Simulation summary

r2SCAN, averaged at 300 K gives thortveitite-type Mg2As2O7 an average hole effective mass of 2.27 m_e.
r2SCAN predicts that cubic Lu2RhIr in Fm-3m, cubic has a ΔE_f of -1.04 eV per atom.
r2SCAN+rVV10 predicts that monoclinic Mo3O9·H2O in Cm, monoclinic has a lowest optical phonon frequency of -47 1/cm and a highest phonon frequency at Γ with the non-analytical term correction of 3739 1/cm.
r2SCAN+rVV10 predicts that RbSrCl3 in R-3 has a theoretical band gap of 5.83 eV.